Simulation summary

Q: What does r2SCAN+rVV10 give for LiCaBi (space group P-62m)?
A: The average Bader charge of Li is 0.86 e, the average Bader charge of Ca is 1.38 e and the average Bader charge of Bi is -2.24 e.

Q: What does DFT-r2SCAN give for K4Zn3SnF12 (space group Im-3m)?
A: The cell volume per atom is 15 A^3/atom.